Simulation summary

r2SCAN meta-GGA run on WZr₂HfC₄ (No. 166) finished: rigidity modulus = 197 GPa, E-modulus = 476 GPa
r2SCAN meta-GGA run on Zr₉SiAs₈ (No. 148) finished: rigidity modulus = 67 GPa, E-modulus = 170 GPa
r2SCAN meta-GGA run on Al₂AuRu (No. 123) finished: rigidity modulus = 83 GPa, E-modulus = 217 GPa
r2SCAN meta-GGA run on CoTiGe (No. 62) finished: rigidity modulus = 74 GPa, E-modulus = 193 GPa
r²SCAN+rVV10 run on HfCs₂I₆ (No. 225) finished: rigidity modulus = 8 GPa, E-modulus = 19 GPa
r2SCAN meta-GGA run on Ti₃Zn₄Ge₃O₁₆ (No. 155) finished: rigidity modulus = 59 GPa, E-modulus = 157 GPa
r2SCAN meta-GGA run on Sc5Hf5C2N8 (R-3m) finished: rigidity modulus = 186 GPa, E-modulus = 442 GPa
r2SCAN meta-GGA run on Pd₄CsSe₂Cl₄ (No. 111) finished: rigidity modulus = 8 GPa, E-modulus = 23 GPa
r2SCAN meta-GGA run on Sm₁₈Si₄As₁₇ (No. 166) finished: rigidity modulus = 53 GPa, E-modulus = 130 GPa
r²SCAN+rVV10 run on Bi₄Sn₂Pt₃Rh₃ (No. 164) finished: rigidity modulus = 45 GPa, E-modulus = 121 GPa
DFT (PBEsol) run on PtNi₃N (No. 221) finished: rigidity modulus = 75 GPa, E-modulus = 205 GPa
r²SCAN+U run on VP₂O₇ (No. 2) finished: rigidity modulus = 39 GPa, E-modulus = 81 GPa
r2SCAN meta-GGA run on Al₄Zn₁₃Pt₁₅ (No. 99) finished: rigidity modulus = 66 GPa, E-modulus = 177 GPa
r2SCAN meta-GGA run on Pd₂ThSi₂ (No. 139) finished: rigidity modulus = 68 GPa, E-modulus = 179 GPa
r2SCAN meta-GGA run on SnMg₃Li₂P₄ (No. 121) finished: rigidity modulus = 37 GPa, E-modulus = 92 GPa
r2SCAN meta-GGA run on NaLi2In4Rh5F30 (P-3) finished: rigidity modulus = 26 GPa, E-modulus = 66 GPa
r2SCAN meta-GGA run on GaFe₉ (No. 83) finished: rigidity modulus = 65 GPa, E-modulus = 172 GPa
r2SCAN meta-GGA run on Co₂GeSi (No. 4) finished: rigidity modulus = 106 GPa, E-modulus = 273 GPa
r2SCAN meta-GGA run on La2LuGa4AlO12 (I41/acd) finished: rigidity modulus = 83 GPa, E-modulus = 214 GPa
r2SCAN meta-GGA run on TiTh₄N₅ (No. 71) finished: rigidity modulus = 101 GPa, E-modulus = 258 GPa
r2SCAN meta-GGA run on Ga₂ZnMo (No. 139) finished: rigidity modulus = 107 GPa, E-modulus = 261 GPa
r²SCAN+U run on CaCo2O4 (I41/a) finished: rigidity modulus = 51 GPa, E-modulus = 135 GPa
r2SCAN meta-GGA run on Rh₂TlO₄ (No. 11) finished: rigidity modulus = 28 GPa, E-modulus = 76 GPa
r²SCAN+rVV10 run on AlP (No. 186) finished: rigidity modulus = 50 GPa, E-modulus = 128 GPa
r2SCAN meta-GGA run on GaSc₈Cu₁₆Y₇Te₃₂ (No. 8) finished: rigidity modulus = 23 GPa, E-modulus = 60 GPa
r2SCAN meta-GGA run on BN (No. 160) finished: rigidity modulus = 404 GPa [measured: BN (cubic, F-43m): shear modulus = 405 GPa (polycrystal, 298 K, binderless sintered, grain size 2-12 um)]
r2SCAN meta-GGA run on Ta₆Hf₂B₆C₅ (No. 187) finished: rigidity modulus = 213 GPa, E-modulus = 517 GPa
r2SCAN meta-GGA run on Co₄LiP₁₂ (No. 204) finished: rigidity modulus = 117 GPa, E-modulus = 280 GPa
r²SCAN+rVV10 run on InTl₂Se₃ (No. 72) finished: rigidity modulus = 16 GPa, E-modulus = 41 GPa
DFT (PBEsol) run on V₃AlCd₂Ag₂O₁₂ (No. 9) finished: rigidity modulus = 25 GPa, E-modulus = 69 GPa
r2SCAN meta-GGA run on AgPaO3 (Pnma) finished: rigidity modulus = 36 GPa, E-modulus = 98 GPa
r2SCAN meta-GGA run on Sm₃Si₆N₁₁ (No. 100) finished: rigidity modulus = 107 GPa, E-modulus = 262 GPa